Computed values

| formula | system | functional | remark | log10 of the net rate per site in s⁻¹, ignoring competing reactions (150 °C) | log10 of the net rate per site in s⁻¹, ignoring competing reactions (250 °C) | log10 of the net rate per site in s⁻¹, ignoring competing reactions (350 °C) | log10 of the net rate per site in s⁻¹, ignoring competing reactions (450 °C) |
|---|---|---|---|---|---|---|---|
| methylated amorphous SiO2 (a model of SiOCH), with 2.8 Si-CH3 and 1.4 OH per nm² | reaction O-H* + acetone → O-(acetone·H)*, 1.45 nm² cell, gas at 10 Pa | transition-state theory on optB88-vdW//r²SCAN+rVV10 | r2SCAN+rVV10 missed its lab check on sticking probabilities; one patch of a glass that a learned potential made; the product can fall back, so it assumes a further step that takes 1 s; the slab may have a lower form | -11.0 | -11.2 | -11.7 | -12.1 |